We ran PBE on Pb2HfSnO6 (P4/mmm) and found that its electron effective mass is 0.27 m₀.